Simulation summary

Formula; Functional; Remark; r(C···I) of the scissile bond in the transition structure [Å]; Magnitude of the imaginary frequency at the transition state in the rigid-slab approximation [1/cm]; q_Bader(ads) at the TS [e]; ZPE(TS) − ZPE(reactant state) [eV]
cleavage of iodine from surface-bound CH3I, with CH3 and I both staying adsorbed, on tetragonal MoSi2(112) terminated by silicon; rev-vdW-DF2; -; 2.54; 338; -0.11; -0.04
bond-breaking step that turns adsorbed CH3I into adsorbed CH3 plus iodine adatom on Al/Co-terminated CoAl(110); rev-vdW-DF2; the program warned about an electronic state; 2.89; 239; -0.35; -0.08